r2SCAN+rVV10 predicts that one He atom in Y₂Si₂O₇ glass (at rest in the deepest energy well of a single cell, centered 2.54 Å from the closest atom of the undisturbed matrix, with a closest contact of 2.54 Å between He and Y) (remark: a learned potential made the glass) has a harmonic wavenumber of the guest with the glass held still (highest mode) of 300 cm-1, a harmonic wavenumber of the guest with the glass held still (2nd highest mode) of 240 cm-1 and a harmonic wavenumber of the guest with the glass held still (3rd highest mode) of 160 cm-1.